| Compound | Space group | Functional | Density of states at the Fermi level with spin-orbit coupling [per eV per atom] |
|---|---|---|---|
| monoclinic PdAgTe4 | P2/m | r²SCAN+rVV10 | 0.48 |